formula	symmetry	lab value	theory	result
YbMgGe	P-62m	-	r2SCAN meta-GGA	volumetric mass density 6.76 g/cm^3; E_hull (compound itself excluded from the hull) -76 meV/atom; cohesion energy 3.21 eV atom⁻¹; DOS at EF 0.10 per eV per atom
LaPt2Si2	P4/nmm, tetragonal	-	r2SCAN meta-GGA	volumetric mass density 10.62 g/cm^3; E_hull (compound itself excluded from the hull) -88 meV/atom; cohesion energy 6.11 eV atom⁻¹; DOS at EF 0.49 per eV per atom
NbTcB	P-62m, hexagonal	-	r2SCAN meta-GGA	volumetric mass density 8.99 g/cm^3; E_hull (compound itself excluded from the hull) 19 meV/atom; cohesion energy 6.91 eV atom⁻¹; DOS at EF 0.53 per eV per atom
NaMn2FeO6	Pmmn	-	r2SCAN meta-GGA	volumetric mass density 4.99 g/cm^3; cohesion energy 4.76 eV atom⁻¹
cubic CsMnF3	Pm-3m	-	r2SCAN+U	volumetric mass density 5.00 g/cm^3; E_hull (compound itself excluded from the hull) -20 meV/atom
BeSiF6	Fm-3m, cubic	-	r2SCAN meta-GGA	volumetric mass density 3.11 g/cm^3; E_hull (compound itself excluded from the hull) 124 meV/atom; cohesion energy 5.02 eV atom⁻¹
K5CuO2S	P4/mmm, tetragonal	-	r2SCAN+rVV10	volumetric mass density 2.30 g/cm^3; E_hull (compound itself excluded from the hull) 4 meV/atom; cohesion energy 3.18 eV atom⁻¹
CsScHfO4	P21/m, monoclinic	-	r2SCAN meta-GGA	volumetric mass density 5.57 g/cm^3; E_hull (compound itself excluded from the hull) -4 meV/atom; cohesion energy 6.56 eV atom⁻¹
TaV4N5	C2	-	r2SCAN meta-GGA	volumetric mass density 8.39 g/cm^3; cohesion energy 6.39 eV atom⁻¹; DOS at EF 0.082 per eV per atom
Ca2LuN2	P63/mmc, hexagonal	-	r2SCAN meta-GGA	volumetric mass density 4.89 g/cm^3; E_hull (compound itself excluded from the hull) 37 meV/atom; cohesion energy 4.94 eV atom⁻¹; DOS at EF 0.14 per eV per atom
La2NiO4	I4/mmm, tetragonal	La2NiO4 (Fmmm): density = 7.02 g/cm³ (powder, 298 K, from literature cell parameters, X-ray density)	PBE+U	volumetric mass density 6.86 g/cm^3
LiLaAl3	I4mm, tetragonal	-	r2SCAN meta-GGA	volumetric mass density 3.61 g/cm^3; cohesion energy 3.61 eV atom⁻¹; DOS at EF 0.26 per eV per atom
GdCoGa5	P4/mmm	-	r2SCAN meta-GGA	volumetric mass density 7.84 g/cm^3; E_hull (compound itself excluded from the hull) -11 meV/atom; cohesion energy 3.71 eV atom⁻¹; DOS at EF 0.27 per eV per atom
MgBe2As2	P-3m1, trigonal	-	r2SCAN meta-GGA	volumetric mass density 4.02 g/cm^3; E_hull (compound itself excluded from the hull) -63 meV/atom
MnNi2Cu	P4/mmm, tetragonal	-	r2SCAN meta-GGA	volumetric mass density 8.56 g/cm^3; cohesion energy 4.24 eV atom⁻¹; DOS at EF 0.717 per eV per atom
Mn6Be7	R-3m, rhombohedral	-	r2SCAN meta-GGA	volumetric mass density 4.88 g/cm^3; E_hull (compound itself excluded from the hull) 53 meV/atom; cohesion energy 3.68 eV atom⁻¹; DOS at EF 0.48 per eV per atom
AlHTe	I-4, tetragonal	-	r2SCAN meta-GGA	volumetric mass density 3.38 g/cm^3; E_hull (compound itself excluded from the hull) 103 meV/atom; cohesion energy 2.97 eV atom⁻¹
KMo2Se2	P-6m2, hexagonal	-	r2SCAN meta-GGA	volumetric mass density 4.74 g/cm^3; E_hull (compound itself excluded from the hull) 55 meV/atom; cohesion energy 4.24 eV atom⁻¹
MnFeCrO4	Imma, orthorhombic	-	r2SCAN meta-GGA	volumetric mass density 5.08 g/cm^3; cohesion energy 5.32 eV atom⁻¹
Cs2AgMoCl6	R3, rhombohedral	-	r2SCAN+U+rVV10	volumetric mass density 3.99 g/cm^3; E_hull (compound itself excluded from the hull) 26 meV/atom
RbMn2PPo	I4mm, tetragonal	-	r2SCAN meta-GGA	volumetric mass density 5.21 g/cm^3; E_hull (compound itself excluded from the hull) 53 meV/atom; cohesion energy 3.23 eV atom⁻¹
AgSeS8	C2, monoclinic	-	GGA-PBE	volumetric mass density 2.26 g/cm^3; E_hull (compound itself excluded from the hull) 34 meV/atom; cohesion energy 2.94 eV atom⁻¹
RbKCoO3	Aem2, orthorhombic	-	r2SCAN+U	volumetric mass density 3.36 g/cm^3; E_hull (compound itself excluded from the hull) 32 meV/atom
Ti2Te	C2/m, monoclinic	-	GGA-PBEsol	volumetric mass density 6.27 g/cm^3; DOS at EF 0.78 per eV per atom
NaBiCl4	I41/a	-	r2SCAN+rVV10	volumetric mass density 4.07 g/cm^3; E_hull (compound itself excluded from the hull) 42 meV/atom; cohesion energy 2.98 eV atom⁻¹
half-Heusler TiNiPb	-	-	r2SCAN meta-GGA	volumetric mass density 9.64 g/cm^3; E_hull (compound itself excluded from the hull) -31 meV/atom; cohesion energy 4.35 eV atom⁻¹
BiSI	P3m1, trigonal	BiSI (paraelectric phase I, Pnma): density = 6.75 g/cm³ (X-ray density)	rev-vdW-DF2	volumetric mass density 6.23 g/cm^3
PbBiO2I	P4/mmm, tetragonal	-	r2SCAN+rVV10	volumetric mass density 8.65 g/cm^3; E_hull (compound itself excluded from the hull) -46 meV/atom; cohesion energy 3.81 eV atom⁻¹
LiBPO4F	Cc	-	r2SCAN meta-GGA	volumetric mass density 2.48 g/cm^3; E_hull (compound itself excluded from the hull) 28 meV/atom; cohesion energy 5.55 eV atom⁻¹
RaCu2ThSe4	C2/m, monoclinic	-	r2SCAN+rVV10	volumetric mass density 7.00 g/cm^3; E_hull (compound itself excluded from the hull) 19 meV/atom; cohesion energy 4.81 eV atom⁻¹
NiBeB	Pnma	-	r2SCAN meta-GGA	volumetric mass density 5.63 g/cm^3; cohesion energy 5.03 eV atom⁻¹; DOS at EF 0.387 per eV per atom
Cs4KGdO4	R3	-	GGA-PBE	volumetric mass density 4.23 g/cm^3; E_hull (compound itself excluded from the hull) 89 meV/atom; cohesion energy 3.56 eV atom⁻¹